TMIn adsorbed on the clean Cu(110) surface, coverage 0.93 per nm², reacted: split into InCH3 (on Cu) and 2 × CH3 (on Cu), 2 In-C bonds opened by r2SCAN+rVV10 => shortest bond from adsorbate In to surface Cu 2.65 Å, shortest bond from adsorbate C to surface Cu 2.04 Å